Calculated properties

Au5Zn4Sn in P4/mmm / r2SCAN / field gradient Vzz (Sn) 1.77 ×10²¹ V/m² / field gradient's asymmetry (Sn) 0.00
VSnSb in Fmmm / r2SCAN / field gradient Vzz (V) -2.31 ×10²¹ V/m² / field gradient's asymmetry (V) 0.54 / quadrupole coupling size (V) 2.90 MHz / highest NQR line (V) 0.603 MHz / field gradient Vzz (Sn) -13.0 ×10²¹ V/m² / field gradient's asymmetry (Sn) 0.65
CsLiReCl6 in P312 / r2SCAN+rVV10 / field gradient Vzz (Cs) -8.78 ×10²¹ V/m² / field gradient's asymmetry (Cs) 0.00 / quadrupole coupling size (Cs) 0.728 MHz / highest NQR line (Cs) 0.156 MHz / field gradient Vzz (Li) 0.013 ×10²¹ V/m² / field gradient's asymmetry (Li) 0.04
ThSi2 in P6/mmm / r2SCAN / field gradient Vzz (Th) -10.6 ×10²¹ V/m² / field gradient's asymmetry (Th) 0.00 / quadrupole coupling size (Th) 799 MHz / highest NQR line (Th) 240 MHz / field gradient Vzz (Si) -2.90 ×10²¹ V/m² / field gradient's asymmetry (Si) 0.00